Calculated properties

When a 2D slab of monoclinic MoSeTe (Cm) (3 ML) is calculated with PBE+D3(BJ), the mean nearest-neighbour (NN) spacing is 2.591 Å, the thickness t measured between outermost atomic centres is 17.10 Å and the mean interlayer spacing ⟨d⟩ is 6.668 Å. When the (11-20) face of trigonal Pd2AuSn2 (P3m1) (thickness t = 4.4 Å) is calculated with WC (remark: doubtful: it includes the strain energy of another functional's geometry), the surface energy is 0.99 J m⁻². When the (10-10) surface of Pb3SeTe2 (P-3m1) (11.8 Å film) is calculated with PBE, the mean nearest-neighbour (NN) spacing is 3.043 Å, the extent of the slab's atomic coordinates along the surface normal is 10.73 Å and the shortest nearest-neighbor distance is 2.898 Å. We ran PBEsol on the (100) surface of YSc2InN4 (I-4m2) (9.2 Å film) and found that its electron affinity is 2.76 eV.